Calculated properties

Within DFT-PBEsol, the [001]-oriented step edge on the (110) face of cubic Rh [Fm$\bar{3}$m] (vicinal (650), 14.7 Å terraces, step height 1 ML, no reconstruction, avg. over Rh sites with CN = 7 for r$_{cut}$ = 3.20 Å) is found to have an atomic shift from the bulk-truncated position perpendicular to the vicinal plane (positive toward the vacuum) of -0.12 Å, a mean bond-length relaxation (d − d$_{bulk}$)/d$_{bulk}$ of -2.1 % and a mean energy of the filled d states (E$_F$ set to zero) of -2.40 eV.

Within DFT (r2SCAN), the (001) tetragonal TiO$_2$ surface [I4$_1$/amd] (anatase structure, 19.2 Å slab, relaxed in the 1×1 cell, cut between atomic planes 1.58 Å apart, with O outermost on both sides, for the O atom 2.49 Å below the outermost atom) is found to have a z − z$_{bulk}$ (z along the outward surface normal) of 0.00 Å, a lateral atomic relaxation from the bulk-truncated position of 0.11 Å, a Bader charge of -1.17 e and a minimum O-Ti distance of 1.925 Å.

the (11$\bar{2}$0) hexagonal SiC surface [P6$_3$mc] (polytype 4H, slab thickness 15.4 Å, 1×1 relaxation cell, cut between atomic planes 1.54 Å apart, both faces expose Si and C, values for the Si lying 0.28 Å beneath the outermost atom) was studied in DFT (r2SCAN), where its z − z$_{bulk}$ (z along the outward surface normal) equals -0.25 Å, its lateral atomic relaxation from the bulk-truncated position equals 0.21 Å, its Bader charge equals 2.61 e and its minimum Si-C distance equals 1.748 Å.

the (01$\bar{1}$2) hexagonal Mg surface [P6$_3$/mmc] (16.9 Å thick slab, relaxed (1×1) surface cell, cleaved between planes 0.63 Å apart, topmost Mg atom) was studied in DFT (r2SCAN), where its z − z$_{bulk}$ (z along the outward surface normal) equals -0.07 Å, its lateral atomic relaxation from the bulk-truncated position equals 0.06 Å and its minimum Mg-Mg distance equals 3.083 Å.

Within DFT (r2SCAN), the (100) tetragonal TiAl surface [P4/mmm] (L1_0 phase, relaxed (1×1) slab of 15.9 Å, cleavage between layers spaced 1.99 Å, both faces terminated by Ti and Al, the Al in the outermost layer) (remark: r2SCAN probably overstates the clean faces' magnetism) is found to have a z − z$_{bulk}$ (z along the outward surface normal) of -0.02 Å, a lateral atomic relaxation from the bulk-truncated position of 0.00 Å, a Bader charge of -0.84 e, a minimum Al-Al distance of 2.784 Å and an on-site magnetic moment m of 0.04 μ_B.

the (100) cubic KTaO$_3$ surface [Pm$\bar{3}$m] (cubic perovskite structure, 16.0 Å slab, relaxed in the 1×1 cell, cut between atomic planes 2.00 Å apart, with K and O outermost on one side and Ta and O on the other, on the side cut with Ta and O outermost, for the outermost O atom) was studied in DFT (r2SCAN) (remark: may depend on the slab's thickness), where its z − z$_{bulk}$ (z along the outward surface normal) equals 0.21 Å, its lateral atomic relaxation from the bulk-truncated position equals 0.00 Å, its Bader charge equals -1.25 e and its minimum O-Ta distance equals 2.012 Å.

Within DFT (r2SCAN), the (0001) hexagonal TaSi$_2$ surface [P6$_2$22] (C40 structure, 19.7 Å thick slab, relaxed (1×1) surface cell, cleaved at an interlayer spacing of 2.19 Å, mixed Ta–Si termination on both surfaces, topmost Si atom) is found to have a z − z$_{bulk}$ (z along the outward surface normal) of 0.09 Å, a lateral atomic relaxation from the bulk-truncated position of 0.13 Å, a Bader charge of -0.42 e and a minimum Si-Si distance of 2.621 Å.

the (110) cubic Ir surface [Fm$\bar{3}$m] (16.3 Å thick slab, relaxed (1×1) surface cell, cleaved between planes 1.36 Å apart, topmost Ir atom) was studied in DFT (r2SCAN) (remark: r2SCAN probably overstates the clean faces' magnetism), where its z − z$_{bulk}$ (z along the outward surface normal) equals -0.14 Å, its lateral atomic relaxation from the bulk-truncated position equals 0.00 Å, its Bader charge equals -0.05 e and its minimum Ir-Ir distance equals 2.603 Å.